Simulation summary

r²SCAN+U run on Fe₅O₁₆Rb₁₇ (#8) finished: shear modulus = 19 GPa, Young's modulus = 50 GPa
r2SCAN run on MgNi₄Zr (#216) finished: shear modulus = 78 GPa, Young's modulus = 201 GPa
r²SCAN+rVV10 run on Bi₂GeSe₄(0001) surface (#160) finished: surface energy γ = 0.2 J/m²
r2SCAN run on BaGa₆Pd₄ (#187) finished: second-largest principal plasma energy ħω_p as a fraction of the largest = 0.61, solar absorptivity of a planar surface = 30 %, daylight transmittance at a film thickness of 10 nm = 30 %, Q_LSP (−ε′/ε″) at 633 nm = 0.88, reflectivity R(λ = 633 nm) = 71 %, difference in %R between polarizations (λ = 633 nm) = 9 points